DFT results

hafnium(IV) silicate (HfSiO4) (No. 141), V_Si, charge -3, spin 1/2, about Cs symmetry, nucleus: Hf with 8 O at 1.97 to 2.42 Å, 2.13 Å from the atom with the most spin
functional: DD-PBE0 on HSE06 geometries
remark: this charge is never the stable one
N↑ − N↓ in the atom's Voronoi cell: -0.006 electrons

alpha-quartz SiO2 (P3221), Cu on Si's site, charge -1, spin 1, about C2 symmetry, nucleus: Cu with 4 O at 1.81 to 1.82 Å, part of the defect and with the most spin
functional: PBEsol on HSE06 geometries
N↑ − N↓ in the atom's Voronoi cell: 0.975 electrons

rutile tin(IV) oxide (No. 136), Mg_Sn, charge -1, spin 1/2, about Cs symmetry, nucleus: Sn with 6 O at 2.06 to 2.07 Å, 4.82 Å from the atom with the most spin, mean of 2 alike
functional: HSE06
N↑ − N↓ in the atom's Voronoi cell: 0.000 electrons

α-germanium, nearest-neighbor V_Ge–V_Ge pair, at the measured lattice, charge -1, spin 1/2, about Cs symmetry, nucleus: Ge with 3 Ge at 2.48 to 2.50 Å, 3.42 Å from the atom with the most spin
functional: r2SCAN on HSE06 geometries
remark: this charge is never the stable one; may be spin-contaminated
N↑ − N↓ in the atom's Voronoi cell: 0.043 electrons